Simulation summary

With r²SCAN, we obtain for an elpasolite AlKCs2F6(111) slab a surface energy of 0.41 J/m2.
Calculations on the (21-30) surface of Ba3Pt4Au11 (P-62m) with r²SCAN yield a surface energy of 1.02 J/m2.
With r2SCAN+rVV10, we obtain for a TiAg2Te3(20-1) slab (C2/m) (remark: perhaps lowered by a distortion) a surface energy of 0.29 J/m2.
With r2SCAN+U+rVV10, we obtain for the (001) surface of Cu(NO3)2 (Pbca) a surface energy of 0.26 J/m2.
Calculations on a GaBeCuSe3(112) slab (Cm) with r²SCAN yield a surface energy of 0.46 J/m2.
With r²SCAN, we obtain for a PdMnGe(231) slab (Ima2) a surface energy of 1.07 J/m2.
Calculations on a Zn4PSe2I(101) slab (I-42m) with r²SCAN yield a surface energy of 0.35 J/m2.
With r²SCAN, we obtain for a Zr4GeN2(130) slab (Cmcm) a surface energy of 1.51 J/m2.
With r²SCAN, we obtain for a Ga16Zn5Si3As24(100) slab (P2) a surface energy of 0.72 J/m2.
Calculations on the (001) surface of Cu5O4(O2) (P-1) with r2SCAN+U+rVV10 yield a surface energy of 0.60 J/m2.
With r²SCAN, we obtain for a Bi3K4SbO12(12-32) slab (R3) (remark: may be polar) a surface energy of 0.89 J/m2.
Calculations on an Al5Re3Sm4(010) slab (P21/m) with r²SCAN yield a surface energy of 1.42 J/m2.
Calculations on a Ga2LiPN4(101) slab (I-4) with r²SCAN yield a surface energy of 2.29 J/m2.
With r²SCAN, we obtain for an AlLaSrGeO6(211) slab (F-43m) (remark: may be polar) a surface energy of 2.43 J/m2.
With r²SCAN, we obtain for the (123) surface of LiBe2BO4 (I-4) a surface energy of 1.44 J/m2.
With r2SCAN+rVV10, we obtain for a CaH2S2O8(011) slab (P-1) a surface energy of 0.30 J/m2.
Calculations on a WTa35N18(010) slab (Cm) with r²SCAN yield a surface energy of 3.03 J/m2.
With r²SCAN, we obtain for an Al2Ni3Si3(10-14) slab (R-3m) (spin-unpolarized) a surface energy of 1.52 J/m2.
Calculations on an YSI(0001) slab (R3m) with r2SCAN+rVV10 yield a surface energy of 0.12 J/m2.
With r²SCAN, we obtain for the (210) surface of Ca3TiO5 (P4/mmm) a surface energy of 0.87 J/m2.
Calculations on a Nb2BaO6(11-22) slab (P-31m) with r²SCAN yield a surface energy of 0.62 J/m2.
With r²SCAN, we obtain for a Sn2Ba5O9(001) slab (C2/m) (a different cut) (remark: may be polar) a surface energy of 0.84 J/m2.
Calculations on an Al5GaZn4S12(110) slab (P1) with r²SCAN yield a surface energy of 0.56 J/m2.
Calculations on a PdY(101) slab (Cmcm) with r²SCAN yield a surface energy of 1.16 J/m2.
Calculations on a ZnRh2Te(111) slab (Fm-3m) with r2SCAN+rVV10 yield a surface energy of 0.73 J/m2.
Calculations on a SnHf2BaS6(102) slab (P21/m) with r2SCAN+rVV10 yield a surface energy of 0.54 J/m2.
Calculations on a Pt2SbP7F24(11-20) slab (R3m) with r2SCAN+rVV10 yield a surface energy of 0.10 J/m2.
With r2SCAN+rVV10, we obtain for an AlTl4Br3Cl4(10-11) slab (P63) a surface energy of 0.20 J/m2.
Calculations on the (111) surface of LaBiSe (P4/nmm) with r2SCAN+rVV10 yield a surface energy of 0.69 J/m2.
With r²SCAN, we obtain for the (10-14) surface of NaTlO2 (R-3m) a surface energy of 0.58 J/m2.
With r2SCAN+rVV10, we obtain for an Al3GaTe6(1-20) slab (P1) a surface energy of 0.48 J/m2.
Calculations on an Ir4Ba3Ge16(110) slab (I4/mmm) with r2SCAN+rVV10 yield a surface energy of 0.98 J/m2.